Simulation summary

- Sc5Ga3N8 (space group No. 10): PET-OMat-S (machine-learned potential) shear modulus (Hill average) 101.5 GPa, Young's modulus (Hill average) 259.9 GPa, Poisson's ratio (Hill average) 0.280, longitudinal speed of sound in a polycrystal 8.000 km/s, transverse speed of sound in a polycrystal 4.426 km/s, elastic Debye temperature 661.5 K
- MgAl2SnO6 (space group No. 164): r2SCAN+D3(BJ) shear modulus (Hill average) 64.93 GPa, Young's modulus (Hill average) 158.6 GPa, elastic constant C11 328.1 GPa, elastic constant C12 110.4 GPa, elastic constant C13 49.36 GPa
- CsKNaAs (space group P-3m1): PBEsol shear modulus (Hill average) 8.41 GPa, Young's modulus (Hill average) 20.70 GPa, elastic constant C11 31.34 GPa, elastic constant C12 10.27 GPa, elastic constant C13 8.66 GPa
- BaSrGe2Se4 (space group No. 10), on the lattice of BaSrSn2Se4: PET-MAD-S 1.6 (machine-learned potential) shear modulus (Hill average) 24.74 GPa, Young's modulus (Hill average) 60.31 GPa, Poisson's ratio (Hill average) 0.218, longitudinal speed of sound in a polycrystal 3.855 km/s, transverse speed of sound in a polycrystal 2.313 km/s, elastic Debye temperature 243.1 K